We ran r2SCAN meta-GGA on pseudocubic Si3P4(111) (P-43m) (remark: may be polar) and found that its surface energy is 1.0 J m-2.

We ran r2SCAN meta-GGA on GdSi62P(10-10) (R3m) (remark: may be polar) and found that its surface energy is 1.4 J m-2.

We ran r2SCAN meta-GGA on Ti2Ir2SnTe(110) (I-42d) and found that its surface energy is 1.7 J m-2.

We ran r²SCAN+rVV10 on the (11-1) surface of Cs8(SH)4(SeH)3F (Pm) and found that its surface energy is 0.3 J m-2.